crystal & symmetry & case & functional & remark & log10 of the vacancies per host atom needed to trap half of the P (100 °C) & log10 of the vacancies per host atom needed to trap half of the P (400 °C) & log10 of the vacancies per host atom needed to trap half of the P (800 °C) \\
\hline
titanium trialuminide (TiAl3) & I4/mmm, #139 & P bound to the Ti vacancy & DFT (r2SCAN) & not checked against measurements & -31.2 & -17.9 & -11.7 \\